Ta(110) on cubic ZrO2(111) was studied in r²SCAN+rVV10, where its minimum distance across the interface d_min equals 2.08 Å and its interface dipole potential equals 0.949 eV.